{"formula": "LaZrAs", "sg": "P4/nmm", "case": "(100) surface, 10.4 Å film", "xc": "LDA (VWN)", "remark": "doubtful: it includes the strain energy of another functional's geometry", "E_surf [J m⁻²]": 1.49}
{"formula": "HgCd4SeTe4", "sg": "Cm", "case": "vanadium dopant on a cadmium site (site 4 of 4), 1 out of 12", "xc": "PBE0-1/3", "remark": "doubtful", "computed widest DOS gap near the Fermi level E_F [eV]": 1.713}
{"formula": "intermetallic RhAg8(100)", "sg": "I4/mmm", "case": "film 8.5 angstroms in thickness", "xc": "DFT (r2SCAN)", "remark": "doubtful", "E_vac − E_F [eV]": 4.12}
{"formula": "YScInAl", "sg": "F-43m", "xc": "MACE-MPA-0 (machine-learned potential)", "volume per atom [Å³/atom]": 23.5}